Simulation summary

compound	symmetry	functional	electron effective mass for density of states calculations [m_e]	effective density of states in the conduction band at 300 K [per cm³]	energy of the next same-spin conduction band above the lowest conduction band [eV]	hole effective mass [m_e]	mh* (DOS) [m_e]	effective density of states in the valence band at 300 K [per cm³]
Sr3CuSb2O9	C2/m	DFT-r2SCAN	1.5	4.5e+19	0.17	2.2	5.0	2.8e+20
RuIrF6	P312	DFT-r2SCAN	27	3.6e+21	0.66	6.9	9.4	7.2e+20